[HSE06] CaTb₂S₄ (No. 122) (remark: 4f levels left out): calculated Eg = 3.1 eV
[HSE06] RaThO₃ (No. 221): calculated Eg = 4.4 eV
[HSE06] ScInO₃ (No. 161): calculated Eg = 4.4 eV
[r²SCAN] hexagonal MnSb: calculated Eg = 0.0 eV
[HSE06] Ac2Sn2O7 (Fd-3m): calculated Eg = 4.0 eV
[DD-r2SCANH with spin-orbit coupling] Zn₃BN₃ (No. 194): calculated Eg = 1.9 eV
[r2SCAN+U] Ni₂₉Ir₂O₃₂ (No. 8): calculated Eg = 1.6 eV
[HSE06] Ac₃VO₇ (No. 173): calculated Eg = 4.2 eV